compound  case  method  remark  adsorption energy, defined as E(adsorbate/surface) − E(surface) − E(free adsorbate) [eV]
Sn(NMe2)4 adsorbed on fluorinated bixbyite Y2O3(111), with 3.1 bridging F per nm²  coverage 0.52 per nm², intact  r2SCAN+rVV10  not checked against measurements  -2.39
MoCl5 adsorbed on bare GaN(10-10)  coverage 1.01 per nm², intact  rev-vdW-DF2//r2SCAN+rVV10  not checked against measurements; partly dissociated, with a bond stretched by over 18%; at best metastable, as a reacted form is lower in r2SCAN+rVV10  -3.68